[DFT-LDA] trigonal ordered SbP₁.₅As₀.₅Ga (space group P3m1): density of states within about 0.2 eV of the Fermi level = 0.350 states/eV per atom
[OFR2] tetragonal Ti₂CrN₃ (space group I4/mmm): density of states within about 0.2 eV of the Fermi level = 0.355 states/eV per atom, spin polarisation near the Fermi level = -19.32 %, largest spin moment on one atom = 2.266 μB
[r2SCAN meta-GGA] tetragonal TaTiN (space group P4/nmm): density of states within about 0.2 eV of the Fermi level = 0.774 states/eV per atom
[HSE06 hybrid DFT] tetragonal La₂PdZnSb₂O₂ (space group P4̄m2), on the lattice of La2PdZnAs2O2: density of states within about 0.2 eV of the Fermi level = 0.267 states/eV per atom